Computed values

[HISS] ordered Ga₀.₆Al₀.₄P₀.₈Sb₀.₂(010) surface (Imm2), 7.9 Å slab: calculated band gap = 1.38 eV
[r2SCAN+SOC] Pd₅Se(100) surface (C2/m), 3.8 Å slab: calculated band gap = 0.00 eV
[hybrid DFT (HSE06)] Sc₂ZrGa₂(101) surface (P4/mbm), 12.3 Å slab: calculated band gap = 0.00 eV
[DFT (PBEsol)] V₂GaC MAX phase(112̄0) surface, 4.4 Å slab: calculated band gap = 0.00 eV
[hybrid DFT (HSE06)] Hg4ZnSe2Te3 (R3m), (11-20) surface, 6.6 Å film: calculated band gap = 1.55 eV
[r2SCAN+D3(BJ)] Ca₄AgCuN₂(010) surface (Amm2), 8.8 Å slab: calculated band gap = 0.00 eV
[r2SCAN+SOC] MoReS3Se (Cm), sheet, 3 layers: calculated band gap = 0.00 eV
[hybrid DFT (HSE06)] TaCo2NiSi5, (11-20) film, about 8 Å thick (on the ordered crystal's own axes), with Pt for the outermost Co: calculated band gap = 0.00 eV
[MVS] MgSc₂Pd₃(110) surface (P4/mmm), 9.3 Å slab: calculated band gap = 0.00 eV
[r2SCAN+rVV10] BeZn₂Te₃(100) surface (Imm2), 4.2 Å slab: calculated band gap = 2.83 eV
[hybrid DFT (HSE06)] WTi₂O₆, slab cut parallel to the (101̄0) plane, ca. 13 Å thick, in the ordered crystal's own setting, outermost Ti sites occupied by Mo: calculated band gap = 0.00 eV
[HSE12s] TiWCu, slab cut parallel to the (100) plane, ~8 Å thick, indexed on the ordered crystal's axes: calculated band gap = 0.00 eV